Simulation summary

monoclinic Rb2La2CeO6 (space group C2/m, No. 12) by HSE06 => calculated direct band gap 4.36 eV, calculated band gap with SOC 4.21 eV, calculated direct gap E_g,dir with spin-orbit coupling included 4.21 eV
monoclinic Pb4O2SCl2 (space group C2/m, No. 12) by HSE06 => calculated direct band gap 2.41 eV, calculated band gap with SOC 2.08 eV, calculated direct gap E_g,dir with spin-orbit coupling included 2.16 eV